First-principles data

Compound & Symmetry & Method & Result \\
\hline
Ta$_3$Mo$_2$Fe & P4/mmm, tetragonal & r²SCAN & unscreened Drude plasma frequency ħω_p 4.78 eV; minimum principal-axis bare plasma energy ħω_p,min 3.43 eV; lowest plasmon energy 22.67 eV; solar absorptance of an opaque sample 37 %; visible light transmittance of a 10 nm film 19 %; energy width ΔE of the hyperbolic window 0.00 eV \\
YBi$_2$O$_4$Se & P4/mmm, tetragonal & r²SCAN & Y-4d N(E$_F$) per eV per Y atom 0.012; Bi-6s N(E$_F$) per eV per Bi atom 0.076; Bi-6p N(E$_F$) per eV per Bi atom 0.034; O-2p N(E$_F$) per eV per O atom 0.096; Se-4p N(E$_F$) per eV per Se atom 0.95 \\